Computed values

1. hydroxylated α-cristobalite SiO2(101) (single silanols, 4.9 OH/nm²), reaction O-Si(SiCl3)(OH)2* + H2O → O-Si(OH)3* + SiHCl3 (co-reactant's ligand exchange; following O-H* + Si2Cl6 → O-Si(SiCl3)Cl2* + HCl and then O-Si(SiCl3)Cl2* + H2O → O-Si(SiCl3)Cl(OH)* + HCl and then O-Si(SiCl3)Cl(OH)* + H2O → O-Si(SiCl3)(OH)2* + HCl; the grafted Si is bonded to one O of the surface; SiCl3 = trichlorosilyl), cell area 1.63 nm²: HSE06-D3(BJ)//r²SCAN+rVV10 E_LUMO − E_vac of the slab after reaction, with any gaseous byproduct removed -1.46 eV